{"compound": "LaCuSnS₃", "space_group": "#11", "method": "r²SCAN", "electron density-of-states effective mass [m₀]": 1.0, "effective density of states for electrons at T = 300 K [cm⁻³]": 2.6e+19, "energy offset of the second conduction band from the first [eV]": 0.46, "hole effective mass [m₀]": 0.94, "m_h* (DOS) [m₀]": 2.0, "valence-band effective DOS at 300 K [cm⁻³]": 7.3e+19}